formula, space group, system, method, remark, result
the reaction SiH3Cl* → SiH3* + Cl* on Si-terminated tetragonal WSi2(112) precovered with 16.9 F per nm², -, 1.24 nm² cell, harmonic transition-state theory on rev-vdW-DF2, "this method missed its lab check on clean surfaces' barriers; the surface itself rearranges; the layer rearranges into a higher form than its reference, and a lower one may exist; the layer has a lower arrangement that the search missed; may include a further rebuilding of the surface", "log10 kb (s⁻¹ per site, unit coverages) at 300 °C -14.6"
Ir(CH2CHCH2)(CO)3(a) → Ir(CH2CCH2)(CO)3(a) + H(a) on the Ir(211) surface with a preadsorbed oxygen density of 7.7 atoms/nm², -, slab area 1.82 × 10⁻¹⁴ cm² per cell, harmonic transition-state theory on rev-vdW-DF2, "this method missed its lab check on clean surfaces' barriers; the barrier may be too high, as the path starts above the reactants' lowest state; may be too fast, as any rise to the separated fragments isn't counted", "log10(sr) at 300 °C, with sr the reactive sticking coefficient without blocking by the layer 0.0"
wurtzite aluminum nitride, -, "vacancy–C defect pair (V_Al–C_N), net magnetization 0 μB (q = 0), 1 μB (q = -1), metastable geometry for q = 0", r2SCAN + one-dimensional multiphonon theory with HSE06 coupling, "one charge is never the lowest (negative U); the same atoms are lower as another defect; a lower electronic state was found; other routes probably dominate; such values missed their lab check badly, and real capture can be far faster", hole capture cross section by direct multiphonon emission at 300 K for the defect in charge state -1 2.2e-15 cm²
bare Ta(110) slab, -, "Cl atom (in ClSi; bonded to Si) of reacted SiCl4 (split into ClSi (on Ta) and 3 × Cl (on Ta)), coverage = 0.81/nm2", r2SCAN ΔSCF on r2SCAN+rVV10 geometries, "its lab check passed, but had no case like this; other products may be lower", "EB(Cl 2p3/2) (EF = 0, calibrated to one experimental line) 198.88 eV"
monoclinic hafnia, -, "Fe in an interstitial position, total spin moment of 2 μB in the 0 charge state and 1 μB in the -1 charge state", DFT-HSE06, the host also self-traps holes; such values missed their lab check, emission bandwidth at 0 K for hole capture by a center of charge -1 0.42 eV
unsupported 6-cation-layer (010) slab cleaved from ferroelectric o-HfO2 (Pca21), -, "polar axis c, 2×1 cell, bare, doped with 1 Si for Hf per 53 Å² cell, dopants in the outermost cation layer at the face with the higher vacuum level before doping", one-shot HSE06 on r2SCAN+rVV10 orbitals and geometries, the same calculation in r2SCAN+rVV10 missed its lab check, "E_seg (vs. middle of the slab, negative = favorable) -1.497 eV per Si"
"Si(100)-(2×1) with one OH and one H on each dimer, all OH on the same side of the dimer row", -, "etch step (*Si)2(*SiH)Si(OH) + HBr(g) → (*Si)2(*SiH)SiBr + H2O(g) (HBr replacing OH), periodic surface cell, 1.18 nm² in area", transition-state theory on rev-vdW-DF2//r2SCAN+rVV10, "r2SCAN+rVV10 missed its lab check on barriers; a higher saddle may lie on the way; the saddle covers only a later part of the step; the surface is metastable, as it has a lower form", "log10 of the rate in s⁻¹ at which a free site reacts over the barrier with the gas at 1 Torr, 25 °C 0.4; log10 of the rate in s⁻¹ at which a free site reacts over the barrier with the gas at 1 Torr, 250 °C 0.9; log10 of the rate in s⁻¹ at which a free site reacts over the barrier with the gas at 1 Torr, 600 °C 1.3; log10 of the rate constant (s⁻¹) from the adsorbed state at 25 °C 3.9; log10 of the rate constant (s⁻¹) from the adsorbed state at 250 °C 7.6; log10 of the rate constant (s⁻¹) from the adsorbed state at 600 °C 9.7"
clean Ge(001)-2×1, -, "band of the bend of GeH bonded to three Ge (2 modes per cell) at the reacting site after the step GeH4(g) → GeH3* + H* (at the two atoms of one dimer (bare Ge and bare Ge)), 2.6 nm² cell", r2SCAN+rVV10, the product may have lower forms, intensity-weighted centroid of the harmonic frequencies 559 cm^-1; ν̃_harm with H replaced by ²H 399 cm^-1
amorphous InGaO_x (In/Ga = 2/1), -, "O atom (bonded to 2 In and 1 Ga; 3.72 Å from the defect) at interstitial H (charge -1; as H on metal; nearest metals In at 1.7 Å, Ga at 2.6 Å, In at 2.8 Å, In at 3.0 Å and In at 3.4 Å)", DFT-r2SCAN, such values missed their lab check; a learned potential made the glass; usually not the lowest form at this charge; includes a lasting rearrangement of the glass, ¹⁷O C_Q 4.71 MHz; EFG asymmetry parameter η 0.67
diffusion of the Al self-interstitial along the coincidence interface of RuAl(110) with Ti(0001), -, "near-coincidence match 10:18, rotated through 5.3°, Ti layer strained in plane by -2.2% and -4.2%", DFT-r2SCAN, "this method missed its lab check; an idealized interface; metastable, as the host can rebuild around the defect; a path might leave an antisite behind; may depend on the cell's width; the defect's lowest form includes an antisite, and might come apart", "lowest-direction migration energy relative to bulk 1.71 eV; migration barrier in the easiest direction minus the bulk's, plus the segregation energy -0.15 eV"
W2C, P-31m, "Cl trapped at a vacancy of C, the lowest of the inequivalent C sites, Cl next to 6 W and 7 C, including the vacancy's formation, Cl taken from HCl with release of H2, removed C referred to the pure element", PBEsol on rescaled r2SCAN geometries, not checked against measurements, energy of solution ΔE_sol (ZPE not included) 5.53 eV; ΔE_sol (with r2SCAN ZPE correction) 5.53 eV
"TiO2(001) (anatase, hydroxylated, terminal OH at 4.7 nm⁻²)", -, "surface O atom (bonded to O and 3 Ti; 1.8 Å below the adsorbate-free surface's top heavy atom) beside reacted F2 (split into 2 × F (on Ti)), coverage = 0.78/nm2", HSE06 ΔSCF on r2SCAN+rVV10 geometries, "its lab check passed, but had no case like this; the real surface's full reconstruction is left out; other products may be lower; less sure, as electrons probably drifted into a level that the hole pulls down", "O 1s BE (vs. E_vac of the adsorbate-free surface, one-point calibration to experiment) 538.76 eV; O 1s relative binding energy (substrate line set to zero) 3.00 eV"
amorphous GaZnO_x (Ga/Zn = 1/2), -, "Zn atom (bonded to 4 O at 1.89 to 2.05 Å), non-defective cell, melt-quench realization 5", LAK on r2SCAN geometries, such values missed their lab check; a learned potential made the glass, zinc-67 quadrupolar coupling C_Q -22.2 MHz
BPSG with an atomic ratio B:P:Si = 3:2:14 (modeled as Si28B6P4O75), -, "reaction B-O + H2S → B-SH + H-O of one molecule with one B-O bond, local environment of one typical 1.35 Å bond: 3 O around the attacked B, 1 B and 1 Si around the departing O, with a 142° bond angle at the latter", r2SCAN on r2SCAN+rVV10 geometries, the same calculation in r2SCAN+rVV10 missed its lab check on reaction energies; the glass is a bond-switching model, E(product) − E(empty glass) − E(free molecule) 1.20 eV
fluorinated α-Al2O3(0001) with 15.3 F/nm², -, "ligand transfer F* + In(CH3)3 → CH3* + InF(CH3)2, which hands CH3 to a top Al atom (originally bonded to 3 O and 3 F), periodic surface cell, 1.37 nm² in area", r2SCAN+rVV10, not checked against measurements, "adsorption energy E_ads prior to reaction, with negative values for exothermic adsorption -0.45 eV; reaction energy from the separated reactants to the separated products 1.64 eV; reaction energy before product desorption, relative to the separated reactants 0.29 eV; desorption energy (E_des) of the gas-phase product 1.35 eV"
IGZO, P2/m, "vacancy–Sn defect pair (V_In–Sn_Ga), with an ordered cation distribution, In sublattice site surrounded by 6 O at 2.19 Å on average, net spin moment 1 μB when the charge is -1 and 0 μB when it is -2", DD-r2SCAN + one-dimensional multiphonon theory with HSE06 coupling, "the same atoms are lower as another defect; from an extrapolated curve; such values missed their lab check badly, and real capture can be far faster", hole capture cross section by direct multiphonon emission at 300 K for the defect in charge state -2 6.6e-15 cm²
"B in place of Si at the Pnma-NiSi(010)/TaN(0001) coincidence interface, the latter Ta-terminated and WC-type", -, "Γ = 1/1.42 atoms/nm², 5:19 interface supercell, twisted by 7.4°, TaN lattice strained 3.5% and -3%", RPBE, "the same calculation in r2SCAN missed its lab check; an idealized interface, with no sites tried inside the TaN; the conductor would break within itself first", "Δ(2γ_int) per solute atom in the Rice-Wang model, solute on the NiSi fracture surface (negative = embrittling) 0.01 eV"
(0001) face of beta-Si3N4 bearing 6.0 OH and 6.0 NH species per square nanometre, -, "Al atom (bonded to 2 C and Cl, and to O of the surface) of intact adsorbed AlMe2Cl, coverage = 0.67/nm2", PBEsol ΔSCF on r2SCAN+rVV10 geometries, "not checked against measurements; the surface is metastable, as it has a lower form; a bond of the surface opens", chemical shift of the aluminum 2p3/2 binding energy relative to aluminum bound to 2 C and Cl in vapour-phase dimethylaluminium chloride -2.43 eV
tetragonal (P42/nmc) ZrO2:Sc with Sc at a cation-site fraction of 12.5% and compensating V_O at an O-site fraction of 3.12%, -, "in-plane lattice fixed to the polar phase's (111) plane at +2% biaxial strain, most stable orientation of this phase, one Zr28Sc4O62 special quasirandom structure", DFT (LDA), "not checked against measurements; the tetragonal cell is distorted, and is tetragonal only on average", average high-frequency dielectric constant ε∞ 5.41
aqueous Si-Ge scission with OH⁻ as the etching species (Si(GeH3)(OH)2-GeH3 cluster for SiGe), -, "microsolvated by 2 extra waters, 1 mol/L etchant, associative route", ωB97M-V/C-PCM//B3LYP-D4, this method missed its lab check, "G(reactant complex) − G(separated reactants) at 25 °C -35.4 kJ mol⁻¹; G_rel of the 1st TS (forming Si–O bond, 25 °C, zero at separated reactants) 14.8 kJ mol⁻¹; G_rel of the 1st intermediate (adduct, T = 25 °C, referenced to separated reactants) -27.0 kJ mol⁻¹; ΔG of the second intermediate vs. separated reactants (bond broken, new group bound to the center, 25 °C) -69.6 kJ mol⁻¹; free energy of the third activated complex (H transfer) relative to the sum of the individual reactant free energies at 25 °C -57.9 kJ mol⁻¹; relative free energy of the product complex (PC) at 25 °C, with the sum of the isolated reactants set to zero -121.6 kJ mol⁻¹"
interstitial In in amorphous Ru46W28N26, -, "relaxed from the largest voids, site-averaged", DFT-r2SCAN, "this method missed its lab check; a learned potential made the glass; other atoms move most in some hops; an estimate, as the glass settled further at some sites; single hops understate the barrier to diffusion", E_sol at the TS of the minimum-barrier hop (vs. bulk In) 2.97 eV
interstitial O near the interface of Al2O3 on Si(001), -, "0.6 Å into the Si from interface 2, the lower (001) face of Si against Al2O3, bonded to 2 Si at charge 0, bonded to 2 Al at charge -2", DFT-r2SCAN, one site in one model; shallow levels aren't counted, q for all EF within the Si band gap 0.00 e
"aqueous H3PO4 cleavage of the B-N bond of the B(NH2)(OH)-NHB(NH2)2 cluster, a model of boron nitride", -, "3 additional explicit H₂O, etchant at 1 mol L⁻¹, alternative pathway (associative) rather than the lowest found", PBE0-D3(BJ)/SMD//B3LYP-D4, this method missed its lab check, Gibbs free energy of activation ΔG‡ at 25 °C for the greatest climb from the reactants or any previously reached minimum 46.1 kJ mol⁻¹
intermediate of the gas-phase protolysis Ru(CH2CHCH2)2(cod) + HI → Ru(CH2CHCH2)(cod)I + CH3CHCH2, -, "singlet, whose only reacting bonds are the old Ru-C and the new H-C; cod: 1,5-cyclooctadiene", r2SCAN-D4//ωB97X-D3(BJ), not checked against measurements, relative enthalpy ΔH at 298 K (isolated reactants taken as zero) 25.2 kJ mol⁻¹
silicon monovacancy near the interface of HfO2 with the (001) face of silicon, -, "8.5 Å into the Si from interface 2, the lower (001) face of Si against HfO2, at a site bonded to 4 Si", DFT-HSE06, one site in one model; a nearby site is lower; a lower state of another sort isn't counted; this method missed its lab check; includes rebonding, "vertical charge transition level above the Si VBM (charge -1 → -2) 1.43 eV; relaxation energy after the vertical transition from charge -1 to -2 0.36 eV; vertical charge transition level above the Si VBM (charge -2 → -1) 0.77 eV; relaxation energy after the vertical transition from charge -2 to -1 0.30 eV; total mass-weighted displacement, -1/-2 5.9 amu^½ Å"
activated complex through which Co(CH2CHCH2)(CO)3 and SiCl4 exchange ligands in the gas phase to form CoCl(CO)3 and SiCl3CH2CHCH2, -, "singlet channel, step 2 out of 2", ωB97X-V, -, magnitude of the imaginary vibrational frequency 163 cm^-1; additional inter-reactant Co–Si bond distance 2.53 angstrom; MBO(Co–Si) for the additional bond between reactants 1 and 2 0.37; sum of Hirshfeld atomic charges Σq over the fragment from reactant 1 0.27 e
"amorphous multicomponent oxide with In, Ga and Zn cations in a mole ratio of 2:1:2", -, "O atom (bonded to 3 In and 1 Zn at 1.98 to 2.24 Å), non-defective cell, melt-quench realization 6", r2SCAN with semicore states, such values missed their lab check; a learned potential made the glass, ¹⁷O C_Q 1.37 MHz
gas-phase addition of GeH4 to MoO2Cl2 to form Mo(GeH3O)(OH)Cl2, -, -, transition-state theory with Eckart tunneling on ωB97M-V//ωB97X-D3(BJ), "not checked against measurements; needs a change of spin, so may be far slower; may be far slower at low pressure; a path in another spin may be far faster", log10 of the high-pressure-limit rate constant (cm³ molecule⁻¹ s⁻¹) for the singlet pathway at 100 °C -38.5; log10 of the high-pressure-limit rate constant (cm³ molecule⁻¹ s⁻¹) for the singlet pathway at 200 °C -33.2; log10 of the high-pressure-limit rate constant (cm³ molecule⁻¹ s⁻¹) for the singlet pathway at 300 °C -29.7; log10 of the high-pressure-limit rate constant (cm³ molecule⁻¹ s⁻¹) for the singlet pathway at 400 °C -27.3
"CF2/TaC(100), clean surface", -, "coverage 0.78 × 10¹⁴ cm⁻², molecular state", r2SCAN+rVV10, "at best metastable, as a reacted form is lower in r2SCAN+rVV10", slab deformation energy 0.39 eV; adsorbate strain energy (distortion/interaction analysis) 0.03 eV; interaction energy of the strained adsorbate and surface in the distortion/interaction analysis -2.42 eV; Ec^nl contribution to E_ads -0.17 eV; adsorption ΔZPE 0.06 eV; highest harmonic vibrational frequency of the adsorbate 1150 cm^-1
TiB2, P6/mmm, "Nb on Ti's site, rich limits set by the pure elements or spontaneous vacancies, ignoring other compounds", optB86b-vdW on r2SCAN geometries, not checked against measurements; may not be converged with the cell's size, "Nb impurity formation energy in the Ti-rich limit, referenced to bulk Nb 0.81 eV; Nb impurity formation energy in the B-rich limit, referenced to bulk Nb -2.48 eV"
reaction Ru(cyclo[CCHCHCHCH])* → Ru* + cyclo[CCHCHCHCH]* on Ru/Si-terminated CsCl-type RuSi(110) precovered with 14.4 Si per nm², -, slab area 0.97 × 10⁻¹⁴ cm² per cell, rev-vdW-DF2, "this method puts whole depositions too far uphill; the surface itself rearranges; the layer rearranges into a higher form than its reference, and a lower one may exist; an adsorbed state may be short-lived", reaction energy for separately adsorbed reactants and products 0.11 eV
Pd diffusion along the coincidence interface between Cu (111) and the (0001) face of β-Si3N4, -, "9:1 heterointerface supercell, azimuthal angle 0°, misfit strain of -0.3% and -0.3% accommodated in Si3N4", DFT-PBEsol, the same calculation in r2SCAN missed its lab check; an idealized interface, "Ea along [-101], with any defect formation energy included 1.97 eV; Ea along [1-21], with any defect formation energy included 1.97 eV"